compound  space group  case  theory  result
(011)-oriented Sc₃GeS₂ surface  Immm  outermost layer half a layer of Sc, subsurface S, Sc and Ge  r2SCAN  outward shift δz of outer Sc atoms with respect to mid-slab -0.35 Å
(100)-oriented rock-salt hafnium(IV) carbide surface  Fm3̄m  outermost layer HfC, subsurface HfC  r2SCAN  outward shift δz of outer Hf atoms with respect to mid-slab -0.08 Å; outward shift δz of outer C atoms with respect to mid-slab -0.01 Å